First-principles data

Within band alignment in G0W0 (on r2SCAN's bands), the (010) surface of pyroxene-type BiGaO3 (remark: about 0.9 eV more on a face of like energy) is found to have a G0W0 limiting barrier height from InP of -0.11 eV.